First-principles data

Ba3FeSn2O9 (P-3m1, no. 164)
functional: DFT-PBEsol
electronic DOS in a window of about ±0.4 eV centered on the Fermi energy: 0.163 states/eV per atom
spin polarization near the Fermi level: 13.26 %
largest local spin magnetic moment μ_spin: 3.106 μ_B

Al2Si2P3Br3 (P31m, no. 157), free-standing 2D crystal, 3-layer slab
functional: HSE06+D3
calculated E_gap: 2.78 eV